crystal  case  method  remark  ¹⁷O quadrupolar coupling constant C_Q [MHz]
amorphous InGaZnO₄  O atom (bonded to 1 In and 2 Ga; 3.02 Å from the defect) (the lower in coupling of 2 such) at interstitial H (charge +1; as a hydroxyl; nearest metals Ga at 2.5 Å, Ga at 2.6 Å, In at 2.6 Å, Ga at 2.9 Å and Zn at 3.1 Å)  LAK on r²SCAN geometries  such values missed their lab check; a learned potential made the glass; the sign means little, as η is near 1  -4.22